{"compound": "monoclinic Zn₃SSe₂", "space_group": "Cc, #9", "system": "substitutional I impurity at the S site, 1 in 6", "method": "HSE06", "remark": "doubtful: it includes the strain energy of another functional's geometry", "substitution energy E_sub [eV]": 2.76}
{"compound": "Na2PbCdCl6", "space_group": "R3", "system": "Mg substituting for Na (site 1 of 2), 1 in 8", "method": "r2SCAN+SOC", "remark": "doubtful: it includes the strain energy of another functional's geometry", "substitution energy E_sub [eV]": 1.11}
{"compound": "TiAl2", "space_group": "I41/amd", "system": "W substituting for Al (next to 8 Al and 4 Ti), 1 in 16", "method": "BEEF-vdW", "remark": "doubtful: it includes the strain energy of another functional's geometry", "substitution energy E_sub [eV]": 1.02}
{"compound": "Nb4SnC2P", "space_group": "P-6m2", "system": "In substituting for Sn, 1 in 4", "method": "HSE06", "remark": "doubtful: it includes the strain energy of another functional's geometry", "substitution energy E_sub [eV]": -0.12}
{"compound": "wurtzite GaAs", "system": "substitutional Li impurity at the Ga site, 1 in 18", "method": "LDA", "remark": "doubtful: it includes the strain energy of another functional's geometry", "substitution energy E_sub [eV]": 0.95}
{"compound": "body-centered cubic V", "system": "Sn on a lattice site, 1 in 32", "method": "PET-MAD-S 1.6 (machine-learned potential)", "substitution energy E_sub [eV]": -0.56}
{"compound": "cubic Au₄GeSb₃", "space_group": "Pm-3m, #221", "system": "substitutional Ni impurity at the Au site (next to 6 Sb), 1 in 16", "method": "AM05", "remark": "doubtful: it includes the strain energy of another functional's geometry", "substitution energy E_sub [eV]": -0.19}
{"compound": "monoclinic In₃AlAs₄", "space_group": "Pm, #6", "system": "substitutional Cd impurity at the Al site (site 1 of 2), 1 in 4", "method": "HSE06", "remark": "doubtful: it includes the strain energy of another functional's geometry", "substitution energy E_sub [eV]": 1.59}
{"compound": "brownmillerite-type Ca₂Al₂O₅", "system": "substitutional Sr impurity at the Ca site, 1 in 8", "method": "PBEsol+D3(BJ)", "remark": "doubtful: it includes the strain energy of another functional's geometry", "substitution energy E_sub [eV]": 0.48}
{"compound": "rhombohedral PtNi₃GeSi₃", "space_group": "R3, #146", "system": "substitutional Al impurity at the Ge site, 1 in 4", "method": "r2SCAN+SOC", "remark": "doubtful: it includes the strain energy of another functional's geometry", "substitution energy E_sub [eV]": -1.78}
{"compound": "orthorhombic V₂W₂CN₃", "space_group": "Fmm2, #42", "system": "substitutional P impurity at the N site (next to 4 V and 2 W), 1 in 9", "method": "LDA", "remark": "doubtful: it includes the strain energy of another functional's geometry", "substitution energy E_sub [eV]": 3.39}
{"compound": "monoclinic Nb₅AlSn₂", "space_group": "C2/c, #15", "system": "substitutional Zr impurity at the Nb site (15-fold site), 1 in 20", "method": "PBEsol", "substitution energy E_sub [eV]": -0.44}
{"compound": "trigonal InGa₂AsSb₂", "space_group": "P3m1, #156", "system": "substitutional Zn impurity at the Ga site (site 2 of 4), 1 in 12", "method": "WC", "remark": "doubtful: it includes the strain energy of another functional's geometry", "substitution energy E_sub [eV]": 0.66}
{"compound": "tetragonal CaRuFeP₂", "space_group": "I-4m2, #119", "system": "substitutional Se impurity at the P site, 1 in 10", "method": "r2SCAN+rVV10", "substitution energy E_sub [eV]": 1.21}
{"compound": "ScTiCu4GaAl", "space_group": "P4/mmm", "system": "Sn substituting for Al, 1 in 4", "method": "LDA", "remark": "doubtful: it includes the strain energy of another functional's geometry", "substitution energy E_sub [eV]": 0.84}
{"compound": "ilmenite-type LiNbO₃", "space_group": "R-3, #148", "system": "substitutional Ga impurity at the Li site, 1 in 8", "method": "LDA", "remark": "doubtful: it includes the strain energy of another functional's geometry", "substitution energy E_sub [eV]": 3.68}
{"compound": "tetragonal MgCdGe₂P₄", "space_group": "I-4, #82", "system": "substitutional Ag impurity at the Cd site, 1 in 5", "method": "r2SCAN+rVV10", "substitution energy E_sub [eV]": 1.27}
{"compound": "tetragonal Mo₃B₂", "space_group": "P4/mbm, #127", "system": "substitutional Zr impurity at the Mo site (12-fold site), 1 in 18", "method": "rMS-RPBEl", "remark": "doubtful: it includes the strain energy of another functional's geometry", "substitution energy E_sub [eV]": 0.20}
{"compound": "trigonal La₆RhCo₂", "space_group": "P-31m, #162", "system": "substitutional Zr impurity at the La site, 1 in 18", "method": "r2SCAN", "substitution energy E_sub [eV]": 0.67}
{"compound": "IrNi3Si2", "space_group": "Pmc21", "system": "Cu substituting for Ni (next to 8 Ni and 5 Si), 1 in 12", "method": "MACE-MPA-0 (machine-learned potential)", "substitution energy E_sub [eV]": 0.52}
{"compound": "orthorhombic BeZn₇Te₈", "space_group": "Amm2, #38", "system": "substitutional Al impurity at the Zn site (site 1 of 4), 1 in 14", "method": "MS-PBEl", "remark": "doubtful: it includes the strain energy of another functional's geometry", "substitution energy E_sub [eV]": 1.24}
{"compound": "gamma′-TaCo₃", "system": "substitutional Pb impurity at the Ta site, 1 in 8", "method": "HSE06", "substitution energy E_sub [eV]": 3.04}
{"compound": "hexagonal Nb₃Te₄", "space_group": "P6₃/m, #176", "system": "substitutional S impurity at the Te site (6-fold site), 1 in 16", "method": "PET-OMAD-S (machine-learned potential)", "substitution energy E_sub [eV]": -1.27}
{"compound": "cubic Ti₃Sn", "space_group": "Pm-3m, #221", "system": "substitutional Zr impurity at the Sn site, 1 in 8", "method": "PBEsol", "substitution energy E_sub [eV]": 1.46}
{"compound": "tetragonal FeRhNi₆", "space_group": "P4/mmm, #123", "system": "substitutional Co impurity at the Fe site, 1 in 4", "method": "PBEsol", "substitution energy E_sub [eV]": 0.31}
{"compound": "trigonal Sn₃Sb₂Se₆", "space_group": "P-31m, #162", "system": "substitutional Cu impurity at the Sn site (site 2 of 2), 1 in 9", "method": "PBEsol", "substitution energy E_sub [eV]": 0.89}
{"compound": "cubic TaCo₄Cu", "space_group": "F-43m, #216", "system": "substitutional Li impurity at the Cu site, 1 in 4", "method": "HSE06", "remark": "doubtful: it includes the strain energy of another functional's geometry", "substitution energy E_sub [eV]": -0.32}
{"compound": "hexagonal Hf₄SnC₂Se", "space_group": "P-6m2, #187", "system": "substitutional S impurity at the Se site, 1 in 4", "method": "MS0", "remark": "doubtful: it includes the strain energy of another functional's geometry", "substitution energy E_sub [eV]": -0.67}
{"compound": "tetragonal SrPdSb", "space_group": "I4₁md, #109", "system": "substitutional La impurity at the Sr site, 1 in 10", "method": "vdW-DF-cx", "remark": "doubtful: it includes the strain energy of another functional's geometry", "substitution energy E_sub [eV]": -0.43}
{"compound": "monoclinic In₃P₂Sb", "space_group": "P2₁, #4", "system": "substitutional Sn impurity at the Sb site, 1 in 4", "method": "SevenNet-0 (machine-learned potential)", "substitution energy E_sub [eV]": 0.41}
{"compound": "rhombohedral BiTlF₆", "space_group": "R-3, #148", "system": "substitutional Sb impurity at the Bi site, 1 in 4", "method": "PET-OMat-S+D3(BJ) (machine-learned potential)", "substitution energy E_sub [eV]": 0.46}
{"compound": "Hf3S4Te2", "space_group": "C2/m", "system": "Nb substituting for Hf (5-fold site), 1 in 9", "method": "r2SCAN+rVV10", "remark": "doubtful: it includes the strain energy of another functional's geometry", "substitution energy E_sub [eV]": 2.45}